DFT (PBEsol) run on MnW3B8 (Fmmm) (remark: not the ground state) finished: bulk modulus B = 301 GPa
PBEsol+U+D3(BJ)-ATM run on tetragonal VNbO5 (P4/nmm, #129) finished: bulk modulus B = 63 GPa